DFT results

orthorhombic B$_{4}$AlP$_{3}$As$_{2}$ [No. 44] by HSE06 → calculated band gap 1.31 eV